Simulation summary

RuMoP (space group Pnma) by a calculation of the electrons' pair interaction (RPA screening on LDA's bands, with Morel-Anderson retardation) => μ* (ħω_ph = 25 meV) 0.13
AgRe₈Ce₈Ca₇H₄₈ (space group F4̄3m), (110) slab by r2SCAN (remark: perhaps lowered by a distortion) => specific surface energy 0.91 J/m2
Bi₂SbSe₃ (space group P3̄m1) by r2SCAN+rVV10 => atomic volume 29.6 Å3/atom
Mg₃La₄O₉ (space group Cc) by r2SCAN => G-modulus 42 GPa, elastic modulus (E) 111 GPa